| Crystal | Space group | System | Theory | Remark | Result |
|---|---|---|---|---|---|
| cubic MgTiAgTl | F4̄3m | (110) facet, 12.0 Å slab | r2SCAN meta-GGA | - | E_vac − EF 4.20 eV |
| monoclinic ordered Hf₀.₅Zr₀.₅O₂ | Pc | - | DFT (PBEsol) | - | cell volume per atom 11.1 A^3/atom |
| hexagonal TaSe₂ | P6₃/mmc | sheet, 1-layer | PBE+D3(BJ) | - | cleavage energy Ecl 0.55 J/m^2 |
| AlVTe4 | P2/m | sheet, 1 layer | DFT-LDA | doubtful | largest on-site spin moment 1.178 Bohr magnetons |